BiCoS (Pmn2_1, #31) by HSE06 => ΔH_f -0.17 eV/atom
VNb3Ta2 (R-3m, #166) by r²SCAN => ΔH_f 0.07 eV/atom
Ga4N3P (Pm) by r²SCAN => ΔH_f -0.41 eV/atom
Al3ZnNi4 (P4/mmm, #123) by OFR2 (remark: doubtful: it includes the strain energy of another functional's geometry) => ΔH_f -0.56 eV/atom
Ca6STeSe4 (C2/m, #12) by r²SCAN => ΔH_f -2.26 eV/atom
Pd3Mg2Sb (P-3m1, #164) by PBEsol+SOC => ΔH_f -0.65 eV/atom
Cr4MnNiSe8 (F-43m, #216) by LDA (remark: doubtful: it includes the strain energy of another functional's geometry) => ΔH_f -0.28 eV/atom
Al3GaBAs5 (R3m, #160) by PBEsol => ΔH_f -0.20 eV/atom
MoWSr2O8 (I-4, #82) by r²SCAN => ΔH_f -2.83 eV/atom
SnGaAu2Sr (Imm2, #44) by PET-OMat-S (machine-learned potential) => ΔH_f -0.56 eV/atom
Sn4GeSe6 (C2/m, #12) by GAM => ΔH_f -0.23 eV/atom
Ni2RuPtSi2 (P4mm, #99) by PBEsol => ΔH_f -0.60 eV/atom
MoIrRuNb (Pmmm, #47) by PBEsol => ΔH_f -0.24 eV/atom
In3AlP4 (Pm-3m, #221) by r²SCAN => ΔH_f -0.12 eV/atom
PbRb2Cl6 (P-3m1, #164) by r2SCAN+rVV10 => ΔH_f -1.59 eV/atom [measured: PbRb2Cl6 (Fm-3m): formation enthalpy -1293 kJ/mol (single crystal, 298 K)]
Ru2LaSiP (I4mm, #107) by mBEEF => ΔH_f -1.00 eV/atom
Al3Ga3Y2 (Pmmm, #47) by LDA => ΔH_f -0.54 eV/atom
Al6C3TeS2 (C2, #5) by PET-OMat-S (machine-learned potential) => ΔH_f -0.35 eV/atom
AlZn3Sr2 (P-6m2, #187) by MACE-MPA-0 (machine-learned potential) => ΔH_f -0.23 eV/atom
GaAsO3 (R3m, #160) by r²SCAN => ΔH_f -1.59 eV/atom
Pd7Ca (Fm-3m, #225) by SevenNet-l3i5 (machine-learned potential) => ΔH_f -0.26 eV/atom
ZrTiSi2 (P21/m) by PBEsol => ΔH_f -0.91 eV/atom
Mg2Si2PSbAs2 (C2) by PBEsol => ΔH_f -0.24 eV/atom
MnK2H5 (P4/mmm, #123) by mBEEF (remark: not the ground state; doubtful: it includes the strain energy of another functional's geometry) => ΔH_f -0.17 eV/atom
Cu2TeF6 (R-3, #148) by PET-MAD-S 1.6+D3(BJ) (machine-learned potential) => ΔH_f -1.57 eV/atom
ZnNiV2Ti2 (I-4m2, #119) by PBEsol => ΔH_f -0.08 eV/atom
Ni3La2Ge (P-6m2, #187) by MACE-MPA-0 (machine-learned potential) => ΔH_f -0.52 eV/atom
CaAgCl3 (P-31m) by r²SCAN => ΔH_f -1.87 eV/atom
CuAgHf4 (P4/mmm, #123) by TPSS (remark: doubtful: it includes the strain energy of another functional's geometry) => ΔH_f -0.13 eV/atom
PbHgAg2Se2Te2 (Fmm2, #42) by PBEsol => ΔH_f -0.07 eV/atom
Sc3AsS2 (P-3m1, #164) by PBEsol => ΔH_f -1.83 eV/atom
LaCd5 (P6/mmm) by r2SCAN+D3(BJ) => ΔH_f -0.27 eV/atom